DFT results

## aqueous conversion of [NbO(NO3)(OH)2(H2O)2] (distorted octahedral, singlet, ligand bound by 1 O) to [NbO(NO3)(OH)2(H2O)] (octahedral, singlet, ligand bound by 2 O), balanced by liquid water; ligand, in any protonation state: nitrate
PBE0-D3(BJ)/SMD//B3LYP-D4 with no outer waters results
remark: not checked against measurements
standard ΔG at 25 °C: 0.3 kJ mol⁻¹

## the aqueous conversion of [Sb(C5H7O2)(OH)2] (seesaw, singlet, ligand bound by 2 carbonyl O) to [Sb(C5H8O2)(OH)3] (seesaw, singlet, ligand bound by 1 carbonyl O, protonated at carbonyl O), balanced by liquid water; ligand, in any protonation state: acetylacetonate
PBE0-D3(BJ)/SMD//B3LYP-D4 with no outer waters results
remark: not checked against measurements
standard ΔG at 25 °C: 12.9 kJ mol⁻¹

## aqueous conversion of [Cu(HO2)(OH)(H2O)3] (square pyramidal, doublet, ligand bound by 1 O, protonated at O) to [Cu(HO2)(OH)(H2O)2] (square planar, doublet, ligand bound by 1 O, protonated at O), balanced by liquid water; ligand, in any protonation state: peroxide
LC-ωPBE-D3(BJ)/SMD//B3LYP-D4 with no outer waters results
remark: not checked against measurements
standard ΔG at 25 °C: -4.5 kJ mol⁻¹

## aqueous conversion of [B(C3H3O4)(OH)2(H2O)] (tetrahedral, singlet, ligand bound by 1 carboxyl O, protonated at carboxyl O) to [B(C3H3O4)(OH)2] (trigonal planar, singlet, ligand bound by 1 carboxyl O, protonated at carboxyl O), balanced by liquid water; ligand, in any protonation state: malonate
LC-ωPBE-D3(BJ)/SMD//B3LYP-D4 with no outer waters results
remark: not checked against measurements
standard ΔG at 25 °C: -13.1 kJ mol⁻¹

## aqueous conversion of [Ni(C4H3O6)(H2O)3]⁻ (octahedral, triplet, ligand bound by 1 alcohol O and 2 carboxyl O, protonated at alcohol O) to [Ni(C4H3O6)(H2O)3]⁻ (octahedral, triplet, ligand bound by 1 alcohol O, 1 alcohol OH and 1 carboxyl O, protonated at coordinated alcohol O), ligand, in any protonation state: L-tartrate
r2SCAN-D4/SMD//B3LYP-D4 with no outer waters results
remark: not checked against measurements
standard ΔG at 25 °C: 3.8 kJ mol⁻¹

## aqueous conversion of [Cu(C2H7NO)(OH)(H2O)2]⁺ (square pyramidal, doublet, ligand bound by 1 alcohol OH and 1 amine N, protonated at coordinated alcohol O) to [Cu(C2H6NO)(H2O)3]⁺ (square pyramidal, doublet, ligand bound by 1 alcohol O and 1 amine N), balanced by liquid water; ligand, in any protonation state: ethanolamine
ωB97M-V/SMD//B3LYP-D4 with 12 explicit outer waters and a learned potential's vibrations results
remark: not checked against measurements; unsure by about 10 kJ/mol
standard ΔG at 25 °C: 3.0 kJ mol⁻¹

## aqueous conversion of [Zn(NH3)5]²⁺ (trigonal bipyramidal, singlet) to [Zn(NH3)5(H2O)]²⁺ (octahedral, singlet), equation balanced using liquid H2O
PBE0-D3(BJ)/SMD//B3LYP-D4 with no outer waters results
remark: not checked against measurements
standard ΔG at 25 °C: 11.9 kJ mol⁻¹

## aqueous conversion of [Zr(SO3)(OH)2(H2O)4] (dodecahedral, singlet, ligand bound by 2 O) to [Zr(SO3)(OH)2(H2O)2] (octahedral, singlet, ligand bound by 2 O), balanced by liquid water; ligand, in any protonation state: sulfite
LC-ωPBE-D3(BJ)/SMD//B3LYP-D4 with no outer waters results
remark: not checked against measurements
standard ΔG at 25 °C: -19.3 kJ mol⁻¹

## the aqueous conversion of [Hg(C5H7O2)(H2O)]⁺ (linear, singlet, ligand bound by 1 C) to [Hg(C5H7O2)(H2O)3]⁺ (seesaw, singlet, ligand bound by 1 C), balanced by liquid water; ligand, in any protonation state: acetylacetonate
PBE0-D3(BJ)/SMD//B3LYP-D4 with no outer waters results
remark: not checked against measurements
standard ΔG at 25 °C: 6.3 kJ mol⁻¹

## aqueous conversion of [CeF(H2O)7]²⁺ (distorted dodecahedral, doublet) to [CeF(H2O)6]²⁺ (pentagonal bipyramidal, doublet), equation balanced using liquid H2O
ωB97M-V/SMD//B3LYP-D4 with no outer waters results
remark: not checked against measurements
standard ΔG at 25 °C: 7.3 kJ mol⁻¹

## aqueous conversion of [Cu(NH2OH)2(H2O)4]²⁺ (octahedral, doublet, ligand bound by 1 O on N and 1 amine N, protonated at O on N and amine N) to [Cu(NH2OH)2(H2O)3]²⁺ (square pyramidal, doublet, ligand bound by 2 amine N, protonated at O on N ×2), balanced by liquid water; ligand, in any protonation state: hydroxylamine
ωB97M-V/SMD//B3LYP-D4 with no outer waters results
remark: not checked against measurements
standard ΔG at 25 °C: 4.8 kJ mol⁻¹

## aqueous conversion of [Zn(HO2)2(H2O)3] (trigonal bipyramidal, singlet, ligand bound by 2 O, protonated at O ×2) to [Zn(HO2)(H2O2)(OH)(H2O)2] (trigonal bipyramidal, singlet, ligand bound by 1 O and 1 OH, protonated at O ×2 and coordinated O), balanced by liquid water; ligand, in any protonation state: peroxide
LC-ωPBE-D3(BJ)/SMD//B3LYP-D4 with no outer waters results
remark: not checked against measurements
standard ΔG at 25 °C: -5.7 kJ mol⁻¹

## aqueous conversion of [Ti(SO4)(H2O)5]²⁺ (pentagonal bipyramidal, singlet, ligand bound by 2 sulfuryl O) to [Ti(HSO4)(OH)(H2O)5]²⁺ (pentagonal bipyramidal, singlet, ligand bound by 1 sulfuryl O, protonated at sulfuryl O), balanced by liquid water; ligand, in any protonation state: sulfate
r2SCAN-D4/SMD//B3LYP-D4 with no outer waters results
remark: not checked against measurements
standard ΔG at 25 °C: 25.8 kJ mol⁻¹

## aqueous conversion of [Cu(C2O4)2(H2O)]²⁻ (square pyramidal, doublet, ligand bound by 4 carboxyl O) to [Cu(C2O4)2]²⁻ (square planar, doublet, ligand bound by 4 carboxyl O), balanced by liquid water; ligand, in any protonation state: oxalate
ωB97M-V/SMD//B3LYP-D4 with no outer waters results
remark: not checked against measurements
standard ΔG at 25 °C: 0.6 kJ mol⁻¹

## aqueous conversion of [CeF4(H2O)2]⁻ (distorted octahedral, doublet) to [CeF4(H2O)3]⁻ (capped trigonal prismatic, doublet), equation balanced using liquid H2O
PBE0-D3(BJ)/SMD//B3LYP-D4 with no outer waters results
remark: not checked against measurements
standard ΔG at 25 °C: 13.3 kJ mol⁻¹

## the aqueous conversion of [Ru(HO2)(OH)4(H2O)]⁻ (octahedral, triplet, ligand bound by 1 O, protonated at O) to [Ru(HO2)(OH)4]⁻ (trigonal bipyramidal, singlet, ligand bound by 1 O, protonated at O), balanced by liquid water; ligand, in any protonation state: peroxide
ωB97M-V/SMD//B3LYP-D4 with no outer waters results
remark: not checked against measurements
standard ΔG at 25 °C: 11.0 kJ mol⁻¹